Calculated properties

revPBE run on ilmenite NaSbO3, (0001) in-plane biaxial strain of -1.2% finished: energy relative to the unstrained cell = 3.144 meV/atom, mean in-plane stress, positive in tension = -2.948 GPa
PBE+D3(BJ) run on trigonal SnSTe (P3m1, No. 156), uniaxial [0001] strain of +2% finished: density of states within about 0.4 eV of the Fermi level = 0.394 states/eV per atom, energy relative to the unstrained cell = 0.685 meV/atom, uniaxial stress, positive in tension = 0.445 GPa
PET-OMAD-S (machine-learned potential) run on hexagonal V6PbGe (P-6m2, No. 187) (remark: without LO-TO splitting) finished: top optical phonon = 297 cm⁻¹
r2SCAN+rVV10 run on trigonal SnPBr (P3m1, No. 156), 1 GPa finished: lattice constant a = 3.857 Å, lattice constant c = 6.039 Å, density = 4.901 g/cm³, mean distance to the nearest neighbour = 2.674 Å, shortest distance from P to its first shell of neighbours = 2.513 Å, longest distance from P to its first shell of neighbours = 2.513 Å